Simulation summary

Within DFT-PBEsol, PZT 50/50 [P4mm] (remark: doubtful: it includes the strain energy of another functional's geometry) is found to have an energy per atom referenced to the Pmm2 structure of -9.77 meV per atom.
Within DFT-r2SCAN, Ta2O5 [Pbam] (remark: doubtful: it includes the strain energy of another functional's geometry) is found to have an energy per atom referenced to the Pmm2 structure of 72.24 meV per atom.